{"compound": "Cs₃TbF₆", "space_group": "Fm3̄m, #225", "method": "HSE06", "remark": "4f levels left out", "calculated minimum vertical gap between the valence and conduction bands [eV]": 7.75}
{"compound": "V₂Si₂O₇", "space_group": "P1̄, #2", "method": "r²SCAN+U", "calculated minimum vertical gap between the valence and conduction bands [eV]": 1.68}